r2SCAN+rVV10 gives Rb2CuAmCl6 (space group C2/m) an abs(m_spin) on Cu (SOC) of 0.13 μB and an abs(m_spin) on Am (SOC) of 5.71 μB.
r2SCAN+U+rVV10 predicts that CsTiGeI6 (space group C2) has an abs(m_spin) on Ti (SOC) of 0.97 μB and a total spin mag. moment incl. SO coupling of 1.00 μB per formula unit.
DFT-r2SCAN predicts that Mn2Au (space group I4/mmm) has an abs(m_spin) on Mn (SOC) of 3.99 μB.
r2SCAN+U+rVV10 predicts that CdFeI4 (space group I-4) has an abs(m_spin) on Fe (SOC) of 3.59 μB.